First-principles data

| Crystal | Space group | Case | Functional | Remark | Result | experiment |
|---|---|---|---|---|---|---|
| Cu2HgGeTeSe3 | Cm | (20-1) surface | r²SCAN | - | specific surface energy 0.39 J m-2 | - |
| Zn3InGaO6 | R3m | - | r²SCAN | - | computed energy band gap 1.55 eV | Zn3InGaO6 (amorphous): optical gap 2.95 eV (298 K, nominal target composition, film Zn content differs, Tauc plot) |
| Bi31MnO32Se16 | P4mm | (102) face | r²SCAN | - | specific surface energy 0.49 J m-2 | - |
| Pb2Pa2O7 | Fd-3m | neutral vacant O site (Va_O), O-rich regime | r²SCAN | - | energy of formation 0.73 eV | - |
| Zn2SnS4 | I-4 | - | HSE | - | atomic volume 22.7 Å3/atom | - |
| ZrAsSe | Immm | - | r²SCAN | - | bulk modulus 100 GPa | - |
| AgCuGa2O4 | P-6m2 | - | HSE | - | computed energy band gap 1.63 eV | - |
| Cu15Al4Ge | P4/mmm | (115) face | r²SCAN | - | work function 4.87 eV | - |
| LiBa3Ir2O9 | P63/mmc | - | r²SCAN | without spin-orbit coupling | computed energy band gap 0.10 eV | - |
| MgCoNi | Amm2 | - | r²SCAN | - | calculated density 6.05 g cm⁻³; formation energy ΔE_cp relative to the most competing phases 26 meV per atom; crystal binding energy relative to isolated atoms 3.75 eV atom⁻¹; total density of states (TDOS) at E_F 0.62 per eV per atom | - |
| LiNi2Cu3 | R-3m | - | r²SCAN | the magnetic order is undecided | net spin moment 0.00 Bohr magnetons per atom | - |
| Sr7Ag8Cr(AsO4)8 | P1 | - | HSE | - | atomic volume 15.0 Å3/atom | - |